First-principles data

Within r²SCAN with HSE06 band edges, antisite sulfur on the selenium sublattice (S(Se)) in cubic Zn4Se3S in P-43m, cubic (in the growth regime where the defect forms most readily) is found to have a formation energy with Fermi level at valence band top (charge 0) of 0.07 eV.
monoclinic AgSc(SO4)2(10-1) in C2/m, monoclinic (outermost layer 2 O, subsurface 2 O and S, from the bulk band edges) was studied in DFT (r2SCAN), where its ionization potential equals 6.83 eV.
Within r²SCAN with HSE06 band edges, an oxygen vacancy (V(O)) in orthorhombic Rb2Li14Pb3O14 in Immm, orthorhombic (Wyck. pos. 8m, x/a = 0.29, y/b = 0, z/c = 0.25) (remark: further charges may be stable) is found to have a transition level above valence band (+2/+1) of 1.68 eV, a transition level below conduction band (+2/+1) of 1.74 eV, a transition level above valence band (+1/0) of 1.85 eV and a transition level below conduction band (+1/0) of 1.57 eV.
Within r²SCAN with HSE06 band edges, silicon incorporated on the gallium sublattice (Si(Ga)) in cubic Ga4As3P in P-43m, cubic (in the growth regime where the defect forms most readily) is found to have a formation energy with Fermi level at valence band top (charge +1) of -0.42 eV, a formation energy with Fermi level at valence band top (charge 0) of 1.24 eV and a formation energy with Fermi level at valence band top (charge -1) of 3.42 eV.